{"compound": "Zr2Ni2Au", "space_group": "P4/mbm", "system": "W_Zr center, 1 in 12", "method": "rMS-RPBEl", "remark": "doubtful: it includes the strain energy of another functional's geometry", "energy of substitution [eV]": 2.15}
{"compound": "La6CuSe5", "space_group": "C2/m", "method": "r²SCAN", "a-axis lattice constant [Å]": 7.493, "unit cell dimension b [Å]": 12.96, "cell length c [Å]": 7.482, "density [g cm⁻³]": 6.266, "mean nearest-neighbour distance [Å]": 3.028, "cell angle beta (conventional cell) [°]": 109.5}
{"compound": "CaZnGa3", "space_group": "I4mm", "system": "(100) surface, 8.3 Å film", "method": "r2SCAN+SOC", "calculated bandgap energy [eV]": 0.00}
{"compound": "Cu2MoCl6", "space_group": "R-3", "system": "isolated sheet, 2 layers", "method": "r2SCAN+D3(BJ)", "net magnetic moment μ [μB per atom]": 0.22}
{"compound": "AgNCO", "space_group": "R-3", "method": "HSE06", "formation energy [eV per atom]": 0.38}
{"compound": "Nb4IrRhAl6", "space_group": "P-3m1", "method": "PBEsol", "mean density of states in a window of roughly ±0.4 eV centred on EF [states/eV per atom]": 0.547, "excess enthalpy over a mechanical mixture of P63/mmc Nb2IrAl3 and P63/mmc Nb2RhAl3 [meV/atom]": 0.364}
{"compound": "Sr8Ir4CoPt3", "space_group": "R3m", "method": "PBEsol", "formation energy [eV per atom]": -0.33}
{"compound": "FeAl6", "space_group": "Cmcm", "system": "Sn_Al center (site 1 of 3), 1 in 24", "method": "r2SCAN-L", "remark": "doubtful: it includes the strain energy of another functional's geometry", "energy of substitution [eV]": 1.32}
{"compound": "LaPd2GeSb", "space_group": "Cmme", "system": "Sn substituting for Ge, 1 in 6", "method": "PBEsol", "energy of substitution [eV]": 0.22}
{"compound": "MnBi2GeS6", "space_group": "R3", "system": "neutral V_Bi center (site 1 of 2), 30-atom cell", "method": "HSE06", "remark": "not the ground state; doubtful: the cells may differ in a second way, such as a distortion that only some of them made, so their differences needn't come from the stated change", "total spin moment per cell [μB]": 10, "maximum local spin moment [μB]": 4.395}
{"compound": "Ba4PdZn3", "space_group": "Pmm2", "system": "neutral V_Zn center (site 2 of 3), 32-atom cell", "method": "r²SCAN", "mean density of states in a window of roughly ±0.4 eV centred on EF [states/eV per atom]": 0.860}
{"compound": "Sc2CrH6", "space_group": "Fm-3m", "system": "(111) facet, 11.2 Å film", "method": "LDA", "E_vac − E_VBM [eV]": 3.40}
{"compound": "In2Al4N5As", "space_group": "P3m1", "system": "neutral V_Al center (site 2 of 4), 48-atom cell, from the pure elements", "method": "PET-OMat-S (machine-learned potential)", "E_form [eV]": 0.52}
{"compound": "iron digermanide", "space_group": "I4/mcm", "method": "PET-OMat-S (machine-learned potential)", "formation energy [eV per atom]": -0.06}
{"compound": "cobalt phosphoselenide", "space_group": "P2_1/c", "method": "PET-OMat-S (machine-learned potential)", "compression modulus [GPa]": 134}
{"compound": "Ba2PbF6", "space_group": "Immm", "method": "r2SCAN+SOC", "harmonic mean of the directional hole effective masses [m_0]": 3.149}
{"compound": "Ti2V2GeSi", "space_group": "P4mm", "system": "neutral Vac_Ti center (next to 1 Ge and 4 Si), 24-atom cell", "method": "LDA", "mean density of states in a window of roughly ±0.4 eV centred on EF [states/eV per atom]": 0.752}
{"compound": "monoclinic aluminum niobate", "method": "r²SCAN", "calculated lowest direct bandgap [eV]": 4.250}
{"compound": "low-pressure magnesium boron nitride", "system": "Nb_Mg center (3-fold site), 1 in 24", "method": "optB88-vdW", "remark": "doubtful: the moment doesn't fit the electron count, so bands are partly filled on this k-mesh", "total spin moment per cell [μB]": 2, "maximum local spin moment [μB]": 1.224}
{"compound": "Ba2InReO6", "space_group": "Fm-3m", "method": "r²SCAN", "mean density of states in a window of roughly ±0.4 eV centred on EF [states/eV per atom]": 0.328, "spin polarization near the Fermi level [%]": 99.99, "maximum local spin moment [μB]": 1.124}
{"compound": "WCo2Pt", "space_group": "I-4m2", "system": "(100) surface, 3.7 Å film", "method": "r²SCAN", "mean density of states in a window of roughly ±0.2 eV centred on EF [states/eV per atom]": 0.567, "spin polarization near the Fermi level [%]": 22.12, "maximum local spin moment [μB]": 1.944}
{"compound": "VSiC2", "space_group": "P3m1", "system": "P_Si center (site 2 of 3), 1 in 12", "method": "r2SCAN+D3(BJ)+SOC", "mean density of states in a window of roughly ±0.4 eV centred on EF [states/eV per atom]": 0.351}
{"compound": "In3Ga3SSe5", "space_group": "Cm", "method": "rVV10", "remark": "doubtful: the gap is so narrow that the bands may be inverted", "effective mass of electrons [m_0]": 0.06}
{"compound": "Y3SnTe2", "space_group": "C2/m", "method": "r²SCAN", "mean density of states in a window of roughly ±0.4 eV centred on EF [states/eV per atom]": 0.329}
{"compound": "Ca8Y", "space_group": "I4/mmm", "system": "neutral V_Ca center (next to 10 Ca and 2 Y), 27-atom cell", "method": "r²SCAN", "mean density of states in a window of roughly ±0.4 eV centred on EF [states/eV per atom]": 1.257}
{"compound": "Li2Ta2Se3S", "space_group": "P3m1", "method": "HSE06", "calculated widest gap in the density of states around EF [eV]": 1.034, "calculated HOMO-LUMO gap [eV]": 1.034}
{"compound": "A15 V3Pd", "space_group": "Pm-3n", "system": "Si substituting for V, 1 in 24", "method": "BEEF-vdW", "remark": "doubtful: it includes the strain energy of another functional's geometry", "energy of substitution [eV]": -0.83}
{"compound": "CuAsTe3", "space_group": "P21", "system": "Bi substituting for As, 1 in 8", "method": "HSE06", "remark": "doubtful", "calculated widest gap in the density of states around EF [eV]": 0.374, "calculated HOMO-LUMO gap [eV]": 0.374}
{"compound": "TaMo2", "space_group": "P-3m1", "system": "neutral V_Ta center, 36-atom cell, Mo-rich", "method": "r²SCAN", "E_form [eV]": 4.18}
{"compound": "La2Fe2GeSi", "space_group": "P4mm", "system": "neutral Ge-on-Si antisite, 24-atom cell", "method": "r2SCAN+rVV10", "mean density of states in a window of roughly ±0.4 eV centred on EF [states/eV per atom]": 0.821}
{"compound": "TiPdNiAu", "space_group": "I-4m2", "system": "(100) facet, 9.6 Å film", "method": "MS-B86bl", "calculated bandgap energy [eV]": 0.00}
{"compound": "TiMnRhGe", "system": "thin film exposing the (110) face, about 13 Å thick, with Si for the outermost Ge", "method": "r²SCAN", "remark": "doubtful", "net magnetic moment μ [μB per atom]": 0.21}